{"formula": "amorphous InGaZnO4 of low density (5.24 g/cm³)", "case": "Ga atom (bonded to 4 O; 3.24 Å from the defect) at an O vacancy holding two H (charge 0; as two H on metals; the missing O was bonded to 2 In and 1 Ga; nearest metals Ga at 1.8 Å, In at 2.3 Å, In at 2.4 Å, Ga at 3.2 Å and Ga at 3.4 Å)", "xc": "r2SCAN", "remark": "not checked against measurements; a learned potential made the glass; with the core hole its sign may differ", "Ga 1s XPS binding energy shift (initial-state approximation) referenced to the mean of all Ga sites in the defect-free film [eV]": -0.52, "defect-induced initial-state shift in the Ga 1s binding energy of the same atom [eV]": 0.11}